Task: estimate the r²SCAN+rVV10 with HSE06 band edges result for the CaO(100)/InGaO3(10-12) heterointerface.
Answer: valence band offset Ev(CaO) − Ev(InGaO3) 1.39 eV and conduction band offset Ec(CaO) − Ec(InGaO3) 3.40 eV

Q: What does r²SCAN+rVV10 with HSE06 band edges give for the NaCl(100)/NaErS2(0001) heterointerface, lattice match 2 (remark: 4f levels left out)?
A: The valence band offset Ev(NaCl) − Ev(NaErS2) is -2.28 eV and the conduction band offset Ec(NaCl) − Ec(NaErS2) is 1.27 eV.

Q: What does r²SCAN+rVV10 with HSE06 band edges give for the NaCl(100)/trigonal Si3N4(10-10) heterointerface, lattice match 2?
A: The valence band offset Ev(NaCl) − Ev(Si3N4) is -1.69 eV and the conduction band offset Ec(NaCl) − Ec(Si3N4) is -1.15 eV.

Task: estimate the r²SCAN+rVV10 with HSE06 band edges result for the LiCl(100)/Rb2PtS2(001) heterointerface.
Answer: valence band offset Ev(LiCl) − Ev(Rb2PtS2) -3.29 eV and conduction band offset Ec(LiCl) − Ec(Rb2PtS2) 2.20 eV

Q: What does r²SCAN+rVV10 with HSE06 band edges give for the MgO(100)/rhombohedral InSe(0001) heterointerface?
A: The valence band offset Ev(MgO) − Ev(InSe) is -0.791 eV and the conduction band offset Ec(MgO) − Ec(InSe) is 4.78 eV.

Q: What does r²SCAN+rVV10 with HSE06 band edges give for the GdScO3(110)/Te2O5(001) heterointerface (remark: 4f levels left out)?
A: The valence band offset Ev(GdScO3) − Ev(Te2O5) is 0.448 eV and the conduction band offset Ec(GdScO3) − Ec(Te2O5) is 3.40 eV.

Q: What does r²SCAN+rVV10 with HSE06 band edges give for the CaMg2N2(0001)/cubic GaN(111)A heterointerface, lattice match 2?
A: The valence band offset Ev(CaMg2N2) − Ev(GaN) is -0.206 eV and the conduction band offset Ec(CaMg2N2) − Ec(GaN) is 0.0969 eV.

Q: What does r²SCAN+rVV10 with HSE06 band edges give for the ZnO(11-20)/MgTiO3(01-12) heterointerface?
A: The valence band offset Ev(ZnO) − Ev(MgTiO3) is 0.666 eV and the conduction band offset Ec(ZnO) − Ec(MgTiO3) is -2.08 eV.

Q: What does r²SCAN+rVV10 with HSE06 band edges give for the BiOCl(001)/CdCN2(01-12) heterointerface?
A: The valence band offset Ev(BiOCl) − Ev(CdCN2) is -2.70 eV and the conduction band offset Ec(BiOCl) − Ec(CdCN2) is -2.94 eV.

Q: What does r²SCAN+rVV10 with HSE06 band edges give for Fm-3m LiBr(100) on I4/mmm Ba2ZrO4(001)?
A: The valence band offset Ev(LiBr) − Ev(Ba2ZrO4) is -1.36 eV and the conduction band offset Ec(LiBr) − Ec(Ba2ZrO4) is 0.165 eV.

Q: What does r²SCAN+rVV10 with HSE06 band edges give for the SnF4(001)/CaHI(001) heterointerface?
A: The valence band offset Ev(SnF4) − Ev(CaHI) is -5.61 eV and the conduction band offset Ec(SnF4) − Ec(CaHI) is -3.98 eV.

Q: What does r²SCAN+rVV10 with HSE06 band edges give for the RbLaSe2(11-20)/As2Te3(001) heterointerface?
A: The valence band offset Ev(RbLaSe2) − Ev(As2Te3) is -1.02 eV and the conduction band offset Ec(RbLaSe2) − Ec(As2Te3) is 1.18 eV.

Q: What does r²SCAN+rVV10 with HSE06 band edges give for the cubic BN(100)/Ba3SiO5(001) heterointerface?
A: The valence band offset Ev(BN) − Ev(Ba3SiO5) is -1.41 eV and the conduction band offset Ec(BN) − Ec(Ba3SiO5) is -0.552 eV.